Simulation summary

hexagonal Laves phase ReBe2, (10-11) top surface, current in that plane and perpendicular to [-12-10], single crystal with fully diffuse surfaces
functional: r2SCAN + a Boltzmann size-effect model
remark: not checked against measurements; its bulk resistivity comes from a calculation that missed its lab check
film resistivity ρ at t = 5 nm, T = 295 K: 20.8 micro-ohm cm
film resistivity ρ at t = 10 nm, T = 295 K: 16.9 micro-ohm cm
film resistivity ρ at t = 20 nm, T = 295 K: 14.8 micro-ohm cm